Simulation summary

HInSe₂ in Pna2₁ by r2SCANh → net magnetic moment 0.00 μB/atom